Computed values

Calculations on Ge2SiC in Pmm2, #25 (-1.5% (001) biaxial strain) with DFT-r2SCAN (remark: doubtful: the k-mesh, or the interpolation on it, may be too coarse) yield an energy relative to the unstrained cell of 4.848 meV/atom and a mean in-plane stress, positive in tension of -3.171 GPa.
With MACE-MPA-0 (machine-learned potential), we obtain for MgZn5O6 in P-3m1, #164 (ε = +1% along [0001], all other strain components zero) an energy relative to the unstrained cell of 0.930 meV/atom and a uniaxial stress, positive in tension of 2.929 GPa.
Calculations on In2AlN3 in I-4m2, #119 (-0.75% (001) biaxial strain) with r2SCAN-L yield an energy relative to the unstrained cell of 0.993 meV/atom and a mean in-plane stress, positive in tension of -1.323 GPa.
Calculations on Hg4SSeTe2 in I-42m, #121 (ε = +2.4% along [110], all other strain components zero) with DFT-r2SCAN yield an energy relative to the unstrained cell of 3.838 meV/atom and a uniaxial stress, positive in tension of 1.610 GPa.